Calculations on Y3Au3Ag3InGa2 in Imm2, #44 with DFT (PBEsol) (remark: doubtful: the cell and its end members may not have kept one structure) yield an E_mix (ref. YAuAgIn and YAuAgGa, both F-43m) of 1.782 meV atom⁻¹.